First-principles data

Q: What does crystal optics for second-harmonic generation (r2SCAN's bands, shifted to HSE06's gap) give for LiBrO3·H2O (#1) (wavelength: 532)?
A: The birefringence (λ = 532 nm) is 0.122 and the shortest wavelength generated by phase-matched frequency doubling is 258 nm.

Q: What does HSE06 give for ordered NaGa0.5Al0.5SiO4 (#4)?
A: The calculated smallest direct gap is 6.02 eV.

Task: estimate the r2SCAN result for SrCa3Pt (#221).
Answer: minimum plasma frequency over polarization directions 3.24 eV, total solar absorptance of a smooth, flat surface 37 %, LSPR quality factor −ε′/ε″ (λ = 633 nm) 0.97, reflectance (633 nm) 65 %, visible light transmittance of a film 10 nm thick 54 % and reflectance difference between polarizations at 633 nm 0 points

Task: estimate the HSE06 result for Bi(IO3)2Cl (P3).
Answer: calculated smallest direct gap 4.08 eV

Q: What does PBEsol, for the best-conducting or the mean polarisation give for Li2SbTe5 (#123) (wavelength: 800, thickness: 10)?
A: The energy of the lowest-lying plasmon mode for the most conducting or the mean polarization is 3.55 eV.

Task: estimate the PBEsol result for Li2HgBr4 (#111).
Answer: magnetic moment per atom 0.0 Bohr magnetons per atom

Task: estimate the r2SCAN+rVV10 result for Bi2SnSe4 (R3m).
Answer: formation energy per atom -0.4 eV per atom

Q: What does r2SCAN give for In2Ga4O9 (P63/mcm)?
A: The density is 6.55 g/cm^3, the energy relative to competing phases is 25 meV/atom and the cohesive energy (E_coh) is 4.77 eV per atom.